hydroxylated α-quartz SiO2(0001) with 9.7 geminal silanols per nm², etch step (*O)2SiF(OH) + HF(g) + HF(g) → (*O)SiF2(OH) + *OH + HF(g) (HF breaking the Si-O back bond, with a second HF as the proton's relay), A = 1.44 nm² per surface cell | HSE06-D3(BJ)//r²SCAN+rVV10 (remark: not checked against measurements) | initial-state coadsorption energy E_coads for both molecules (negative values indicate binding): -1.09 eV | ΔE_rxn (separated reactants → separated products): 0.03 eV | energy of reaction at the most favorable site found, from isolated reactants to desorbed products: -0.22 eV | reaction energy before product desorption, relative to the separated reactants: -0.48 eV